Simulation summary

At the r2SCAN level, GaSi3Sr4 (space group No. 25) ([001] axis strained uniaxially by -0.5%) shows a longest Ga–neighbour distance in the first coordination sphere of 2.550 Å and a mean transverse normal strain of 0.098 %. According to r²SCAN+rVV10, Cl2GaI2Y (space group No. 2) ((001) plane strained biaxially by -1%) has a longest Ga–neighbour distance in the first coordination sphere of 3.257 Å and a lattice strain perpendicular to the (001) planes of 0.901 %. At the HSE06 level, BrCu2Ga4IS6 (space group No. 1) (at 6 gigapascals) shows a longest Ga–neighbour distance in the first coordination sphere of 2.489 Å and a (V − V0)/V0 of -9.993 %. According to r2SCAN, Fe3GaN (space group Cmcm) (+0.5% biaxial strain in the (001) plane) has a longest Ga–neighbour distance in the first coordination sphere of 2.828 Å and a lattice strain perpendicular to the (001) planes of -0.237 %. At the r2SCAN level, CaGa2P4Sr2 (space group No. 1) ([100] axis strained uniaxially by +1.5%) shows a longest Ga–neighbour distance in the first coordination sphere of 2.454 Å. According to r2SCAN, GaIn3N2Sb2 (space group No. 6) ([001] axis strained uniaxially by +1.2%) has a longest Ga–neighbour distance in the first coordination sphere of 1.960 Å and a mean transverse normal strain of -0.202 %. According to r²SCAN+D3(BJ), Ga2O3 (space group No. 62) ([100] axis strained uniaxially by +0.75%) has a longest Ga–neighbour distance in the first coordination sphere of 1.978 Å and a mean transverse normal strain of -0.247 %. At the r2SCAN level, Ga2S3 (space group No. 8) ([001] axis strained uniaxially by -0.8%) shows a longest Ga–neighbour distance in the first coordination sphere of 2.371 Å and a mean transverse normal strain of 0.241 %. According to HSE06, AgGaO8Se2 (space group No. 12) ([001] axis strained uniaxially by +3.6%) has a longest Ga–neighbour distance in the first coordination sphere of 1.994 Å and a mean transverse normal strain of -0.081 %. At the r2SCAN level, InGaAl2P2SbAs (space group Cm) (-1% biaxial strain in the (010) plane) shows a longest Ga–neighbour distance in the first coordination sphere of 2.568 Å and a lattice strain perpendicular to the (010) planes of 0.640 %. At the r2SCAN level, AlAs4Ga2In (space group No. 6) ([100] axis strained uniaxially by +0.75%) shows a longest Ga–neighbour distance in the first coordination sphere of 2.514 Å. At the r2SCAN level, Mg6Pd2AlGa (space group Pmm2) (+1% uniaxial strain along [010]) shows a longest Ga–neighbour distance in the first coordination sphere of 3.013 Å and a mean transverse normal strain of -0.166 %.